Computed values

Crystal, Symmetry, Case, Functional, Result
Ni₂Co₇Fe, #156, "Ru substitutional on Co (Ru_{Co}) (site 2 of 7), 14.3% Ru doping", HSE12s, DOS within ~0.4 eV of EF 0.363 states/eV per atom; spin polarization near EF -34.95 %; net magnetic moment of the simulation cell (spin only) 20 μB; largest local magnetic moment (spin contribution) 3.466 μB
YFe2Ge2, I4/mmm, -, vdW-DF2, DOS within ~0.4 eV of EF 0.962 states/eV per atom; spin polarization near EF -32.37 %; largest local magnetic moment (spin contribution) 0.495 μB
Zn₃AuNiRhZr₃, #143, -, HSE06, DOS within ~0.4 eV of EF 0.527 states/eV per atom
Ta₂Si (ditantalum silicide), #62, -, BLYP, DOS within ~0.4 eV of EF 0.368 states/eV per atom
Ba2Mg3Zn, R-3m, "In substituting for Mg, 1 in 12", r2SCAN, DOS within ~0.4 eV of EF 0.830 states/eV per atom
AlGa₂ZnBa, #119, "neutral O interstitial (Oᵢ), supercell size: 25 atoms", PBEsol+U, DOS within ~0.4 eV of EF 0.355 states/eV per atom
Pd₂Te₃, #166, "neutral Te vacancy (V_{Te}) (6-fold site), supercell size: 35 atoms", r2SCAN, DOS within ~0.4 eV of EF 0.542 states/eV per atom
CaPd2Ga3, P6/mmm, "Zn substituting for Ga, 1 in 18", PBEsol, DOS within ~0.4 eV of EF 0.438 states/eV per atom
Hf3Ir5B2, P4/mbm, "Co substituting for Ir (4-fold site), 1 in 20", r2SCAN, DOS within ~0.4 eV of EF 0.284 states/eV per atom
Ni₇Pt₃Fe₄, #123, "Li substitutional on Ni (Li_{Ni}) (site 4 of 4), 14.3% Li doping", HSE06, DOS within ~0.4 eV of EF 0.380 states/eV per atom; spin polarization near EF -36.61 %; net magnetic moment of the simulation cell (spin only) 19.45 μB; largest local magnetic moment (spin contribution) 3.414 μB
Ga₃Rh₃Fe₃Ti₂Hf, #44, -, PBEsol, DOS within ~0.4 eV of EF 0.299 states/eV per atom
PtWNb₁₄, #65, -, HSE06, DOS within ~0.4 eV of EF 0.850 states/eV per atom
Nb₅O₂, #139, -, HSE06+D3(BJ), DOS within ~0.4 eV of EF 0.418 states/eV per atom
MnScAsO, #129, "neutral Mn vacancy (V_{Mn}), supercell size: 32 atoms", r2SCAN, DOS within ~0.4 eV of EF 0.375 states/eV per atom; spin polarization near EF 18.39 %; largest local magnetic moment (spin contribution) 3.799 μB
Ge7C, P-43m, "neutral Ge vacancy (next to 1 C), 32-atom cell", PBEsol, DOS within ~0.4 eV of EF 0.280 states/eV per atom
RuPtNiAl3, P4mm, "Pb substituting for Pt, 1 in 4", PBEsol, DOS within ~0.4 eV of EF 0.377 states/eV per atom